Calculated properties

Ti6Ni2N in C2/m by PET-OMat-S (machine-learned potential) => frequency of the lowest Γ-point optical mode (negative values denote imaginary frequencies) 101.2 cm-1
Ta2WCo9 in P-3m1 by PET-OMat-S (machine-learned potential) => frequency of the lowest Γ-point optical mode (negative values denote imaginary frequencies) 97.17 cm-1
Ag2CdSiSSe3 in Cm by DFT (PBEsol) => frequency of the lowest Γ-point optical mode (negative values denote imaginary frequencies) 28.81 cm-1
HfTa2Mn3 in P4/mmm by DFT (PBEsol) => frequency of the lowest Γ-point optical mode (negative values denote imaginary frequencies) 74.51 cm-1
Ni7GaP2 in I4/mmm by MACE-MPA-0 (machine-learned potential) => frequency of the lowest Γ-point optical mode (negative values denote imaginary frequencies) 108.8 cm-1
Sc3Ru2Al in P4/mmm by DFT (PBEsol) => frequency of the lowest Γ-point optical mode (negative values denote imaginary frequencies) 110.4 cm-1
CaPd2SiP in I4mm by r2SCAN meta-GGA => frequency of the lowest Γ-point optical mode (negative values denote imaginary frequencies) 88.93 cm-1
PdSnS in P2_13 by DFT (PBEsol) => frequency of the lowest Γ-point optical mode (negative values denote imaginary frequencies) 81.26 cm-1
Ti2Ni2AlBi in I-42d by r2SCAN meta-GGA => frequency of the lowest Γ-point optical mode (negative values denote imaginary frequencies) 88.67 cm-1
Co3PtPd2 in C2/m by EAM (force field) => frequency of the lowest Γ-point optical mode (negative values denote imaginary frequencies) 92.98 cm-1
TiV5 in C2/m by PET-OMat-S (machine-learned potential) => frequency of the lowest Γ-point optical mode (negative values denote imaginary frequencies) 136.7 cm-1
Au3Sn4 in C2/m by SevenNet-l3i5 (machine-learned potential) => frequency of the lowest Γ-point optical mode (negative values denote imaginary frequencies) 15.67 cm-1
BaMnIrAs2 in I-4m2 by SevenNet-0 (machine-learned potential) (remark: not the ground state) => frequency of the lowest Γ-point optical mode (negative values denote imaginary frequencies) 55.19 cm-1
Fe5Pt4Pd in P2/m by EAM (force field) => frequency of the lowest Γ-point optical mode (negative values denote imaginary frequencies) 45.34 cm-1
YMnC2 in P6_3/mmc by PET-OMat-S (machine-learned potential) => frequency of the lowest Γ-point optical mode (negative values denote imaginary frequencies) 143.7 cm-1
MgHg2Zn2Te5 in R3m by DFT (PBEsol) => frequency of the lowest Γ-point optical mode (negative values denote imaginary frequencies) 17.47 cm-1
MnPd2Ga in I4/mmm by MACE-MPA-0 (machine-learned potential) => frequency of the lowest Γ-point optical mode (negative values denote imaginary frequencies) 102.2 cm-1
CaLaRh4In2 in P-6m2 by DFT (PBEsol) => frequency of the lowest Γ-point optical mode (negative values denote imaginary frequencies) 48.02 cm-1
MgPt4Pd4 in I4/mmm by EAM (force field) => frequency of the lowest Γ-point optical mode (negative values denote imaginary frequencies) 71.46 cm-1
Rh2Pt in Pnma by DFT (PBEsol) => frequency of the lowest Γ-point optical mode (negative values denote imaginary frequencies) 89.99 cm-1
TiAg2Cu3Al4 in Cm by DFT (PBEsol) => frequency of the lowest Γ-point optical mode (negative values denote imaginary frequencies) 68.89 cm-1
Ti3TaCoAl5 in P4mm by DFT (PBEsol) => frequency of the lowest Γ-point optical mode (negative values denote imaginary frequencies) 67.95 cm-1
MgLa2N2 in I4/mmm by PET-OMat-S (machine-learned potential) => frequency of the lowest Γ-point optical mode (negative values denote imaginary frequencies) 93.39 cm-1
FePdNi4 in C2/m by EAM (force field) => frequency of the lowest Γ-point optical mode (negative values denote imaginary frequencies) 131.7 cm-1